First-principles data

[r²SCAN+rVV10] amorphous SiO2 with 4.1 OH/nm², band of the antisymmetric C-H stretch of CH3 bonded to C (2 modes per cell) at the reacting site after the step (O)2Hf(NEtMe)2* + H2O → (O)2Hf(NEtMe)(OH)* + HNEtMe (earlier: Hf(NEtMe)4 binds at O-H and loses NEtMe as HNEtMe, then the grafted group loses NEtMe as HNEtMe to another O-H), slab model with a cell area of 1.5 nm² (remark: not checked against measurements; one small patch, and a learned potential made the glass; the product may have lower forms): infrared intensity (per cell, field normal to the surface) = 5.7 km/mol